Task: estimate the optB88-vdW//rev-vdW-DF2 result for the surface reaction Al(CH<sub>3</sub>)<sub>3</sub>Cl_ads → Al(CH<sub>3</sub>)<sub>2</sub>Cl_ads + CH<sub>3</sub>_ads over Cu(111) (remark: this method puts whole depositions too far uphill).
Answer: ΔE<sub>r</sub> (each adsorbed species calculated separately) -0.24 eV

Q: What does r2SCAN+rVV10 give for one Cl2 molecule on free-standing monolayer h-BN with a ten-atom hole (two fused rings) whose 8 rim atoms each carry one H (the relaxed defect's two sides differ, and one is called the upper, at the transition state for passing through) (remark: the molecule can also react with the sheet)?
A: The highest harmonic normal-mode frequency of the guest with all host atoms fixed is 559 cm^-1 and the ω<sub>harm</sub> of the guest (2nd highest mode, fixed sheet) is 156 cm^-1.

Task: estimate the PBEsol result for wurtzite AlN with 8.33% In on the cation sublattice ((0001) film at -3% biaxial strain, one quasi-random Al44In4N48 cell, uniform polarization reversal through the layered hexagonal structure) (remark: the same calculation in r2SCAN+rVV10 missed its lab check; real films switch at far lower fields).
Answer: forward intrinsic coercive field (maximum-slope estimate from the switching path) 53.4 MV/cm and intrinsic E<sub>c</sub> from the steepest slope of the path (backward) 53.1 MV/cm

Q: What does r²SCAN give for the V_Ti–B complex in TiAl (titanium monoaluminide) [P4/mmm] (B next to 4 Ti and 8 Al) (remark: run without spin, though r2SCAN would give the crystal moments; it has a very soft mode at the vacancy, so its vibrations are rough)?
A: The energy quantum of the softest of the three localised boron vibrations with the host held fixed is 2 meV, the B vibrational energy ħω (middle of three modes, frozen host lattice) is 33 meV and the ħω_max of the three B modes (fixed host) is 33 meV.

Q: What does transition-state theory on r2SCAN+rVV10 give for the reaction [C3H4F3S]* + MoCl5 → Cl* + [C3H4F3S]MoCl4 at a full inhibitor layer of CF3C2H4SH (bound by CF3C2H4SH + NH2* → C3H4SF3* + NH3; 3.4 per nm²), less one molecule per cell, on amorphous Si<sub>3</sub>N<sub>4</sub> surface with 4.3 NH<sub>2</sub> nm⁻² and 4.3 NH nm⁻² (1.16 nm² cell, gas at 10 Pa) (remark: not checked against measurements; its edge-sharing tetrahedra may be unusually reactive; one patch of a glass that a learned potential made; the reference layer relaxed to a lower form; the slab has a lower form; with estimated vibrations)?
A: The log10 of the pre-exponential factor for the reaction from the adsorbed state in s⁻¹ at 400 °C is 13.2 and the log10 of the first-order rate constant for reaction of the adsorbed species, in s⁻¹, at 400 °C is 3.8.

Task: estimate the rev-vdW-DF2 result for an ordered monolayer of the phosphonic acid C12H27O3P (R-PO(OH)2 → RPO3* + H2, R = dodecyl) on bare W(110) (4.04 molecules per nm², 2 per cell) (remark: this kind of calculation missed its lab check; such tilts were far too large).
Answer: mean polar angle of the tail axes w.r.t. the surface normal 43.5 degrees

Q: What does ωB97M-V//PBE0-D3(BJ) give for the gas-phase reaction NiCl2(NHMe2) → NiCl2 + HNMe2 (remark: this method missed its lab check; unsure, as CCSD(T) disagrees)?
A: The DH_298 (bond dissociation enthalpy) is 137.8 kJ/mol, the reaction Gibbs free energy at 298 K and 1 bar is 96 kJ/mol, the reaction Gibbs free energy at 500 K and 1 bar is 66 kJ/mol and the reaction Gibbs free energy at 700 K and 1 bar is 37 kJ/mol.

Q: What does PBEsol ΔSCF on r2SCAN+rVV10 geometries give for a Si atom (in H4NSi3; bonded to H and N, and to O and 2 Ru of the surface; one of 2 alike) of reacted trisilylamine (split into H4NSi3 (on O and Ru) and 5 × H (on Ru)) on Ru(0001) surface with a 1/4 ML p(2×2) oxygen adlayer in hcp hollow sites (coverage 0.99 per nm²) (remark: not checked against measurements; other products may be lower)?
A: The ΔBE(Si 2p3/2) vs. Si bonded to 3 H and N in SiH<sub>3</sub>(NSi<sub>2</sub>H<sub>6</sub>)(g) (adsorbate-free surface work function added) is -0.86 eV.

Task: estimate the PBEsol (partly with r2SCAN force constants) + T-matrix and Boltzmann transport result for substitutional Te on the C site (TeC) in 3C-carborundum (charge +2, no free-carrier scattering, 1e20 defects/cm³) (remark: the same calculation in r2SCAN missed its lab check on dopants that give free carriers; may not be converged in the phonon mesh).
Answer: lattice thermal conductivity at room temperature with defect scattering from the mass difference only 175 W/(m·K)

Q: What does optB88-vdW//r2SCAN+rVV10 give for the reaction [C4H9S]* + Mo(C6H6)2 → [C4H9S]Mo(C6H6)* + C6H6 at a full inhibitor layer of butanethiol (bound by BuSH → C4H9S* + ½ H2; 5.9 per nm²), less one molecule per cell, on bare (110) face of molybdenum (1.54 nm² cell) (remark: not checked against measurements; a structure isn't fully relaxed; from a constrained structure, not a true saddle; its electronic state is in doubt)?
A: The energy of the transition state with respect to the separated reactants is 4.62 eV.

Q: What does scalar-relativistic r2SCAN give for the He–Au pair (neutral atoms, isolated) (lowest electronic state found, spin-unrestricted)?
A: The S² expectation value at an internuclear distance of 1.4 Å is 0.76, the S² expectation value at an internuclear distance of 1.5 Å is 0.75, the S² expectation value at an internuclear distance of 1.6 Å is 0.75, the S² expectation value at an internuclear distance of 1.8 Å is 0.75, the S² expectation value at an internuclear distance of 2 Å is 0.75 and the S² expectation value at an internuclear distance of 2.2 Å is 0.75.

Q: What does ωB97M-V/SMD//B3LYP-D4 with 12 explicit outer waters give for the aqueous equilibrium [Ta(C6H4O2)(OH)3(H2O)] + C6H6O2 ⇌ [Ta(C6H4O2)2(OH)(H2O)2] + H2O (ligand, in any protonation state: catecholate) (remark: not checked against measurements, and ωB97M-V/SMD's mean absolute error on binding constants is 1.8 log units)?
A: The log10(K<sub>eq</sub>) at T = 25 °C is 3.1 and the ΔG°_rxn(25 °C) is -17.7 kJ/mol.

Q: What does PBEsol on HSE06 geometries give for substitutional Si on the Hf site (SiHf) in HfZrO<sub>4</sub> (hafnium zirconate) [Pc] (polar orthorhombic phase, Hf and Zr in alternate (001) planes, charge +1, spin 1/2, about C1 symmetry, nucleus: O with 2 Hf at 2.08 to 2.16 Å, 1 Zr at 2.21 Å and 1 O at 2.31 Å, 2.31 Å from the atom with the most spin)?
A: The isotropic hyperfine interaction with the oxygen-17 nucleus is -33.4 MHz, the oxygen-17 anisotropic hyperfine constant b, defined by A∥ = a + 2b is -48.2 MHz, the ¹⁷O C<sub>Q</sub> is -3.71 MHz and the N↑ − N↓ in the atom's Voronoi cell is 0.308 electrons.

Q: What does r2SCAN with HSE06 band edges give for As on Ti's site in Pb2ZrTiO6 [R3m] (with the pure elements as reservoirs) (remark: not checked against measurements)?
A: The defect formation energy at mid-gap is 6.53 eV and the energetically most favorable charge state, Fermi level halfway between VBM and CBM is 1 e.

Q: What does r2SCAN+rVV10//rev-vdW-DF2 give for the reaction 3 Rh(CH2CHCH2)3(g) + 4/3 Si3H8(g) → Rh3Si4(s) + 9 CH3CHCH2(g) + 5/6 H2(g) (remark: this method missed its lab check, putting depositions too far uphill)?
A: The ΔE<sub>el</sub> for the reaction is -12.09 eV, the Gibbs reaction energy at 200 °C, all gases at 1 bar each is -15.94 eV, the Gibbs reaction energy at 300 °C, all gases at 1 bar each is -16.82 eV and the Gibbs reaction energy at 400 °C, all gases at 1 bar each is -17.68 eV.

Task: estimate the r2SCAN-D4/SMD//B3LYP-D4 result for the aqueous cleavage of the Al-O bond of Al(OH)F(H2O)-OAl(OH)2(H2O) (a cluster model of Al2O3) by water (3 further explicit waters, in pure water, hydrolysis) (remark: this method missed its lab check; the change with temperature is unreliable; the metal has fewer neighbors than in many solids, so may react far more easily than its film; the metal may hold too few waters; ωB97M-V's barriers on metals are below measured ones; forms with a further bridge, which can be much lower, were left out).
Answer: log₁₀(k<sub>TST</sub>/s⁻¹) per bond (pure H₂O, 80 °C) 7.6 and log₁₀(k<sub>TST</sub>/s⁻¹) per bond (pure H₂O, 160 °C) 8.5

Task: estimate the CCSD(T) with measured sublimation enthalpies and rev-vdW-DF2's formation energy of the solid result for the reaction TaCp(CO)4(g) + 5/2 SiH2Cl2(g) → TaSi2(s) + 1/2 SiCl2(g) + 5/2 C2H2(g) + 4 CO(g) + 1/2 H2(g) + 4 HCl(g).
Answer: reaction enthalpy ΔH at T = 298 K 8.89 eV

Task: estimate the rev-vdW-DF2//r2SCAN+rVV10 result for tetrakis(tert-butoxo)hafnium adsorbed on a-HfO<sub>2</sub> (6.7 OH/nm²) (2.39 nm² cell) (remark: not checked against measurements; one patch of a glass that a learned potential made).
Answer: molecular adsorption energy (negative if bound) -1.85 eV

Q: What does PBEsol + Boltzmann transport with a constant relaxation time give for Cu3Au-type ZrIr<sub>3</sub> (r2SCAN structure) (remark: the same calculation in r2SCAN missed its lab check on Hall coefficients for a constant mean free path)?
A: The ordinary Hall coefficient R<sub>0</sub> in the weak-field limit at 295 K (negative for electron-like carriers) is 2.03 ×10⁻¹⁰ m³/C.

Task: estimate the HSE06 result for O interstitial in amorphous In-Zn-O (In:Zn = 2:1) (at a site where it rests at charge 0 as a peroxide ion, with O bonded to In at 2.07 Å, In at 2.37 Å, and O bonded to Zn at 2.02 Å, In at 2.26 Å, In at 2.28 Å) (remark: a learned potential made the glass; not checked against measurements, and a related check on crystals missed; a single hole may be bound too weakly; one site in one model; includes a lasting rearrangement of the glass).
Answer: (0/−) acceptor level below the conduction band 0.39 eV, (−/2−) double acceptor level below the conduction band 1.22 eV, acceptor ionization energy (0/−) 1.48 eV and (−/2−) double acceptor level above the valence band 0.65 eV

Task: estimate the r2SCAN+rVV10 result for 3-hexyne adsorbed on bare α-MoO3(010) (coverage 0.77 per nm², intact) (remark: electrons probably enter the slab's conduction band, so it's sensitive to the cell and method; a bond of the surface opens).
Answer: adsorption energy E<sub>ads</sub> (negative = exothermic) -1.32 eV

Q: What does HSE06-D3(BJ)//r2SCAN+rVV10 give for the reaction CH3(g) + H* → CH4(g) (abstraction by a radical) at a surface P atom on In<sub>0.5</sub>Ga<sub>0.5</sub>P(001)-(2×2), H-covered (one H on each dimer, 1.28 nm² cell) (remark: not checked against measurements; one random arrangement of the alloy)?
A: The adsorption energy prior to reaction, negative for binding is -0.15 eV, the reaction energy ΔE, separated reactants → separated products is -1.37 eV, the energy change from separated reactants to products still adsorbed on the surface is -1.57 eV and the energy of desorption of the gaseous product is 0.20 eV.

Q: What does binary-encounter-Bethe (BEB) theory on Hartree-Fock orbitals with an ωB97M-V threshold give for gaseous ScCl3(C2H4) (name: trichloro(ethylene)scandium) (remark: not checked against measurements; Hartree-Fock's electronic state may differ from DFT's)?
A: The peak electron-impact TICS is 16.9 Å² and the electron ionization (EI) cross-section peak energy is 72 eV.

Task: estimate the ωB97M-V/C-PCM//B3LYP-D4 result for the aqueous cleavage of the Si-O bond of SiH2(OSiH3)-OSiH3 (a cluster model of hydrogen silsesquioxane) by water (helped by H3PO4) (3 further explicit waters, etchant at 1 mol/L, associative path) (remark: this method missed its lab check).
Answer: Gibbs free energy barrier at 25 °C (largest rise from the reactants or any preceding minimum) 87.2 kJ/mol and log10(k<sub>Eyring</sub>/s⁻¹) per bond at 25 °C with 1 mol/L etchant -2.5